Q: What does r2SCAN+rVV10 give for a top Y atom (originally bonded to 5 O) carrying 3 Cl and 2 PMe3 (the surface has 3 H on its O atoms) on clean bixbyite Y2O3(111) (A = 1.94 nm² per surface cell) (remark: a state may be metastable)?
A: The Bader charge of the Y atom is 2.17 e, the total Bader charge of the ligands is -2.40 e, the outward displacement of the Y atom is 0.99 Å, the length of the Y atom's shortest bond to the surface is 2.17 Å and the number of the Y atom's remaining bonds to the surface is 3.